According to HSE06+D3(BJ), HfZrTiTeS5 [P1] (remark: doubtful) has an electron band mass of 0.52 m₀. According to GLLB-SC, PbZn4Se5 [Imm2] has an electron band mass of 0.74 m₀. At the PBEsol level, Be3CdS3Se [R3m] shows an electron band mass of 0.39 m₀. At the HSE06 level, Ba3SiO [Imma] shows an electron band mass of 0.19 m₀. According to AM05, LaGaF6 [R-3] (remark: doubtful) has an electron band mass of 8.36 m₀. According to r2SCAN+D3(BJ), MgGa2HfO6 [R3] has an electron band mass of 0.38 m₀. At the r2SCAN+D3(BJ) level, Ca2In2Se5 [P-3m1] shows an electron band mass of 0.15 m₀. According to AM05, SrMgSF2 [P4mm] has an electron band mass of 0.40 m₀.